DFT results

H-terminated Ge(111), reaction SnCl4(g) + H* → SnCl3* + HCl(g) (exchange with a surface group; the two bonds swap partners) at a surface Ge atom, periodic surface cell, 1.25 nm² by HSE06-D3(BJ)//r2SCAN+rVV10 (remark: not checked against measurements) -> adsorption energy before reaction (negative if bound) -0.52 eV, reaction energy (from the separated reactants to the separated products) -0.76 eV, reaction energy (from the separated reactants to the adsorbed products, before desorption) -1.06 eV, desorption energy of the gaseous product 0.30 eV
interstitial N₂ in amorphous Ga-Zn-O (Ga:Zn = 2:1), site next to a void, relaxing at q = 0 to an N₂ molecule with no N–metal bonds, Fermi level at the CBM, referenced to gas-phase N₂ by r²SCAN (remark: a learned potential made the glass; not checked against measurements; without dispersion; one site in one model) -> formation energy (charge 0) 0.28 eV
O-deficient site (V_O) with added H close to the a-SiO₂/a-InGaZnO₄ interface, 1.6 angstroms inside the SiO₂ (amorphous) from interface 1 by TASK (remark: one site in one model; the passivant doesn't stay bonded at the defect; an unsure charge correction; the same calculation in HSE06 missed its lab check) -> transition level above valence band of amorphous InGaZnO4 (+3/+1) 1.61 eV
non-crystalline In-Ga oxide of metal composition In:Ga = 1:5, 12 O atoms (those within 4 Å of the defect) at an O vacancy holding one H (charge +1; as H on metal; the missing O was bonded to 1 In and 2 Ga; nearest metals Ga at 1.8 Å, In at 2.2 Å, Ga at 2.3 Å, Ga at 3.4 Å and Ga at 3.7 Å) by r²SCAN (remark: not checked against measurements; a learned potential made the glass; without the cell's charged background, about 0.2 eV higher per unit of positive charge) -> mean initial-state O 1s binding-energy shift (relative to the same atoms without the defect) 0.08 eV
chlorine-functionalized SiO₂(101) in the α-cristobalite phase with 4.9 Cl per nm², reaction Cl* + BuSH → SBu* + HCl (BuSH = butanethiol), 1.63 nm² periodic slab, gas held at 10 Pa by transition-state theory on HSE06-D3(BJ)//r2SCAN+rVV10 (remark: not checked against measurements) -> Arrhenius activation energy of desorption of the gaseous product (250 °C) 0.27 eV, log10 of the rate constant of desorption of the gaseous product in s⁻¹ (250 °C) 12.3
amorphous InGaZnO_x (In/Ga/Zn molar ratio 3/1/1), Zn atom (neighbours O at 2.03, 2.03, 2.04 and 2.09 Å; nearest metal Zn at 3.14 Å; 4.59 Å from the defect) at an O vacancy (charge +1; the missing O was bonded to 2 In and 1 Ga; nearest metals Ga at 1.8 Å, In at 2.0 Å, In at 2.9 Å, In at 3.3 Å and Zn at 3.3 Å) by HSE06 on r2SCAN geometries (remark: not checked against measurements; a learned potential made the glass; the isotropic part lacks core polarization; this form is never the stable one in HSE06) -> isotropic ⁶⁷Zn hyperfine coupling 38.7 MHz, principal ⁶⁷Zn hyperfine value (smallest in size) 37.3 MHz, principal ⁶⁷Zn hyperfine value (middle in size) 37.5 MHz, principal ⁶⁷Zn hyperfine value (largest in size) 41.3 MHz
Si, complex formed by Au on a lattice site and In on a lattice site, total magnetic moment 1 μB for q = +1 and 2 μB for q = 0 by HISS (remark: the spin is unsure; such values missed their lab check) -> vertical emission energy if radiative (electron capture at charge +1) 1.07 eV, vertical photoionization energy (electron release from charge 0) 1.27 eV, vertical emission energy if radiative (hole capture at charge 0) 0.15 eV, vertical photoionization energy (hole release from charge +1) 0.35 eV
clean wurtzite ZnO(101̄0) surface, reaction Zn* + 2 HCl(g) + N2H4(g) → Zn vacancy holding 2 H + ZnCl2(N2H4)(g) at a top Zn atom (originally bonded to 3 O), 1.34 nm^2 surface supercell by rev-vdW-DF2//r2SCAN+rVV10 (remark: not checked against measurements) -> overall reaction energy per atom removed -2.15 eV